DFT results

formula, symmetry, theory, result
PaBrCl4, Pnnm, r2SCAN+rVV10, effective electron mass in the c direction 34 m0
C10H10FeN4O10, P-1, r2SCAN+rVV10, effective mass of electrons at an angle of 9° to [110] 5.9 m0; effective electron mass at 15° to the ab-plane normal 9.2 m0; effective mass of electrons at an angle of 17° to [1−10] 11 m0
Tl3Bi(PO4)2, P-3m1, DFT (r2SCAN), effective mass of electrons in the (001) plane 0.88 m0; effective electron mass in the c direction 2.0 m0
C7H5CuN4S, P21/c, r2SCAN+rVV10, electron effective mass along the b axis 3.8 m0; effective electron mass m*e (∥ [10−1]) 6.2 m0; effective electron mass at 23° to the ab-plane normal 10 m0
Lu3SCl7, P3m1, r2SCAN+rVV10, effective mass of electrons in the (001) plane 0.92 m0; effective electron mass in the c direction 3.8 m0
Ba2SrI6, P-62m, r2SCAN+rVV10, effective mass of electrons in the (001) plane 0.55 m0; effective electron mass in the c direction 0.47 m0
Ba3PtO4, I4/mmm, DFT (r2SCAN), effective mass of electrons in the (001) plane 1.6 m0; effective electron mass in the c direction 0.32 m0
Rb4Mg2PbSn, Amm2, DFT (r2SCAN), conduction-band effective mass along a 0.11 m0; electron effective mass along the b axis 0.15 m0; effective electron mass in the c direction 0.19 m0
monoclinic thulium orthoniobate, -, DFT (r2SCAN), electron mass 11° off the c-axis 1.2 m0; CB effective mass me* at 11° from the a* direction 2.0 m0; electron effective mass along the b axis 6.3 m0
K2Cu3Ge5O14, P-1, DFT (r2SCAN), effective mass of electrons at an angle of 23° to [1−10] 4.4 m0; effective mass of electrons at an angle of 16° to [110] 13 m0; effective electron mass at 6° to the ab-plane normal 38 m0
RbKReF6, P-31c, DFT (r2SCAN), effective mass of electrons in the (001) plane 48 m0
Cd3PCl3, P-3m1, r2SCAN+rVV10, effective mass of electrons in the (001) plane 0.27 m0; effective electron mass in the c direction 0.30 m0
BaSiO3, P-1, DFT (r2SCAN), effective mass of electrons at an angle of 13° to [110] 0.46 m0; effective mass of electrons at an angle of 18° to [1−10] 0.56 m0; effective mass of electrons at an angle of 17° to [1−1−1] 0.57 m0
RbLiZrBr6, P-31c, r2SCAN+rVV10, effective mass of electrons in the (001) plane 9.5 m0; effective electron mass in the c direction 10 m0
Cs4YAc3O8, R-3m, DFT (r2SCAN), effective mass of electrons in the (001) plane 0.51 m0; effective electron mass in the c direction 0.72 m0
C15H15NO6S, P-1, r2SCAN+rVV10, effective electron mass at 6° to the a direction 4.2 m0; effective mass of electrons (19° from the normal to the a–c plane) 16 m0
ZnMn2(PO4)2·H2O, P2_1/c, r2SCAN+U, electron mass 6° off the c-axis 0.46 m0; electron effective mass along the b axis 0.49 m0; CB effective mass me* at 6° from the a* direction 0.52 m0
Rb3Pu(PO4)2, C2/m, DFT (r2SCAN), electron effective mass along the b axis 7.2 m0
CsCdPuS3, Cmcm, r2SCAN+rVV10, effective electron mass in the c direction 1.9 m0; conduction-band effective mass along a 5.1 m0
CsK2CuS2, Pnnm, r2SCAN+rVV10, conduction-band effective mass along a 0.42 m0; electron effective mass along the b axis 0.52 m0; effective electron mass in the c direction 0.68 m0
PbSnTeO6, P-31c, DFT (r2SCAN), effective mass of electrons in the (001) plane 0.42 m0; effective electron mass in the c direction 0.57 m0
CdHClF2, P2_1/m, r2SCAN+rVV10, effective electron mass at 2° to the a direction 0.32 m0; effective electron mass at 2° to the ab-plane normal 0.37 m0; electron effective mass along the b axis 0.38 m0
BaCuAs, P-6m2, r2SCAN+rVV10, effective mass of electrons in the (001) plane 1.6 m0; effective electron mass in the c direction 2.2 m0
chromic phosphate (CrPO4), P-1, r2SCAN+U, electron effective mass along the b axis 3.2 m0; CB effective mass me* at 6° from the a* direction 15 m0